{"formula": "GePb5C2", "sg": "P3m1", "xc": "MACE-MPA-0 (machine-learned potential)", "atomic volume [Å³ per atom]": 26.7}
{"formula": "WNbSi", "sg": "#59", "xc": "DFT-r2SCAN", "atomic volume [Å³ per atom]": 15.7}
{"formula": "LiHfPtAl", "sg": "#216", "xc": "DFT (LDA)", "atomic volume [Å³ per atom]": 14.8}
{"formula": "Pd2P", "sg": "#225", "xc": "PET-OMAD-S (machine-learned potential)", "atomic volume [Å³ per atom]": 15.0}